Simulation summary

MgCd4S5 (Cm), P substituting for S (site 2 of 5), 1 in 15 by DFT (r2SCAN) (remark: doubtful) => net spin magnetic moment per cell 1 μ_B
tetragonal Al5Ni4Ti (P4/mmm), (110) surface plane, t_film = 4.0 Å by r2SCAN+rVV10 => DOS near EF (about ±0.2 eV) 0.550 states/eV per atom, near-EF spin polarization 9.45 %, largest local spin magnetic moment μ_spin 0.802 μ_B
C15 Co2Ti (Fd-3m), Sc dopant on a Co site, 1/16 substitution by r2SCAN+rVV10 => DOS near EF (about ±0.4 eV) 1.333 states/eV per atom
KNaHg2Br6 (R-3) by EV93 => one-third of the trace of the high-frequency dielectric tensor 3.228, zero-frequency electronic refractive index (directional average) 1.797, signed birefringence (nε − nω) -0.231
rhombohedral InRuZr6 (R-3) by DFT (r2SCAN) => DOS near EF (about ±0.4 eV) 0.920 states/eV per atom
trigonal AlGa4ScN6 (P3m1), neutral N vacancy (site 4 of 6), 36-site supercell by DD-RSH-CAM => computed E_LUMO − E_HOMO 1.584 eV, net spin magnetic moment per cell 1 μ_B, largest local spin magnetic moment μ_spin 0.145 μ_B
trigonal Cs3ClBr2 (P-3m1), neutral Br on the Cl site, supercell size: 24 atoms, reference: pure elements by DFT (r2SCAN) => E_f 0.28 eV
tetragonal ordered Ag3In0.5Al0.5 (P4/mmm), neutral Al vacancy, supercell size: 32 atoms, reference: pure elements by r2SCAN+rVV10+SOC => E_f 0.89 eV
Ag4Al5 (P-1), (010) surface, 8.5 Å film by PET-MAD-S 1.6 (machine-learned potential) => γ_surf 1.08 J/m^2
In3Ga2P2As3 (Cm), (010) surface, 8.2 Å film by HISS (remark: doubtful: it includes the strain energy of another functional's geometry) => γ_surf 0.68 J/m^2
tetragonal Pd4W (I4/m) by rSCAN => DOS near EF (about ±0.4 eV) 0.683 states/eV per atom
In7NiSe8 (P3m1), close pair by r2SCAN+rVV10 (remark: doubtful: the reference from which the result counts may be unsound) => energy change ΔE on forming the pair from isolated defects -0.211 eV
CsRb2K2LiBi2 (R-3m) by DFT-PBEsol (remark: doubtful: the gap is so narrow that the bands may be inverted) => CBM effective mass 0.09 m_e
monoclinic Al5Ru6P (C2/m), Zn dopant on an Al site (site 2 of 3), 1/10 substitution by PET-OMat-S (machine-learned potential) => energy of substitution 1.62 eV
cubic Al2Sc6CO (Fm-3m), Ga dopant on an Al site, 1/8 substitution by DFT (r2SCAN) => energy of substitution -0.40 eV
monoclinic Sr2SiCN4 (C2/m) by DFT-PBEsol => computed largest gap near EF 1.459 eV, computed E_LUMO − E_HOMO 1.459 eV
RbSnCl3 (P21/m), (100) surface, 16.5 Å film by DFT (r2SCAN) => E_vac − E_VBM 6.11 eV
tetragonal Co5Mn (P4/mmm), (101) surface plane, t_film = 9.5 Å by PET-OMat-S (machine-learned potential) => γ_surf 2.54 J/m^2
Y8Sb3Te4S (R-3m), Ge substituting for Sb, 1 in 6 by MS0 => DOS near EF (about ±0.4 eV) 0.396 states/eV per atom
hexagonal BiK2Rb (P-6m2), (11-20) surface plane, t_film = 12.4 Å by HISS+SOC (remark: doubtful: the gap is so narrow that the bands may be crossed or inverted) => computed band gap 0.11 eV
cubic RuTaSr2O6 (Fm-3m) by r2SCAN-L => DOS near EF (about ±0.4 eV) 0.324 states/eV per atom, near-EF spin polarization -63.56 %, largest local spin magnetic moment μ_spin 0.759 μ_B
trigonal Ni7Ti5 (P-3m1), (10-10) surface plane, t_film = 12.4 Å by r2SCAN+rVV10 => DOS near EF (about ±0.2 eV) 1.181 states/eV per atom
Hf3ZrS4Te4 (Pm), sheet, 2 layers by DFT (LDA) (remark: doubtful) => E_vac − EF 5.15 eV
Ru2Al3 (I4/mmm), (110) surface, 8.7 Å film by optB88-vdW => E_vac − EF 4.80 eV
Y2SnN (R-3m), neutral N vacancy, 28-atom cell by vdW-DF-cx => DOS near EF (about ±0.4 eV) 0.419 states/eV per atom
orthorhombic TlRbCsSb (Imm2), (100) surface plane, t_film = 9.2 Å by HISS (remark: doubtful: it includes the strain energy of another functional's geometry) => γ_surf 0.19 J/m^2
monoclinic Mo3TaSe7Te (Cm), neutral Se vacancy (site 3 of 7), supercell size: 24 atoms, reference: pure elements by rev-vdW-DF2 (remark: doubtful: it includes the strain energy of another functional's geometry) => E_f 2.90 eV
tetragonal Cu4MnS5 (I-4), (100) surface plane, t_film = 12.1 Å by BEEF-vdW => E_vac − EF 5.86 eV
monoclinic IrPTe (P2_1/c) by TPSS (remark: doubtful: it includes the strain energy of another functional's geometry) => ΔHf -0.44 eV/atom
tetragonal Ga5Ni4Ru (P4/mmm), (110) surface plane, t_film = 4.2 Å by DFT (r2SCAN) => DOS near EF (about ±0.2 eV) 0.683 states/eV per atom
cubic ordered ZnTe0.25S0.75 (P-43m) by DFT-PBEsol => signed birefringence (nε − nω) 0.000
orthorhombic ZnCu2SiS2Se2 (Fmm2) by DFT-PBEsol => computed largest gap near EF 0.755 eV, computed E_LUMO − E_HOMO 0.755 eV